Relaxed structures from a DFT study of the aqueous cleavage of the Zr-O bond of Zr(OH)3-OZr(OH)3 (a cluster model of ZrO2) by HBr; 3 further explicit waters, its parts already together

They can include metastable forms and fragments. Learned potentials proposed many of the starting structures.

An intermediate (1 Br, 13 H, 10 O and 2 Zr atoms, singlet), relaxed in B3LYP-D4 in a continuum of water:
26
pbc="F F F"
O -1.108 2.106 1.694
Zr 0.563 0.919 1.674
O 2.386 -0.455 1.379
O -0.462 -0.753 2.237
O 0.56 0.901 -0.304
Zr -0.621 0.253 -1.76
O -0.269 1.58 -3.177
O -2.157 1.647 -0.673
O 0.522 -1.283 -2.434
Br -2.979 -0.583 -2.99
O 1.756 1.93 2.928
O -1.409 -1.318 -0.206
O 2.089 -2.308 -0.485
H -1.54 2.539 2.444
H 2.841 -0.837 2.145
H -0.016 -1.489 2.681
H -0.569 1.842 -4.057
H -1.886 1.877 0.27
H 0.88 -1.396 -3.326
H 1.515 -1.955 -1.219
H -3.102 1.431 -0.661
H 2.581 2.401 2.745
H -2.343 -1.577 -0.209
H -1.128 -1.212 0.749
H 2.286 -1.186 0.695
H 1.609 -3.076 -0.14

An intermediate (1 Br, 13 H, 10 O and 2 Zr atoms, singlet), relaxed in B3LYP-D4 in a continuum of water:
26
pbc="F F F"
O -1.417 1.584 0.779
Zr 0.43 0.734 1.093
O 2.404 -0.34 1.752
O -0.272 -1.189 1.458
O 0.715 0.455 -0.844
Zr -0.165 -0.357 -2.43
O -0.018 1.122 -3.764
O -2.063 0.667 -1.575
O 1.307 -1.492 -3.156
Br -2.185 -1.706 -3.849
O 1.575 2.358 1.47
O -0.734 -2.025 -0.943
O 0.006 0.891 3.419
H -2.082 1.728 1.466
H 2.515 -1.278 1.527
H 0.057 -1.816 2.116
H -0.54 1.915 -3.945
H -1.938 1.035 -0.641
H 1.637 -2.38 -2.97
H -0.175 0.087 3.933
H -2.921 0.218 -1.602
H 2.226 2.524 2.165
H -1.581 -2.488 -1.024
H -0.596 -1.793 0.038
H 3.25 0.092 1.55
H 0.563 1.454 3.98
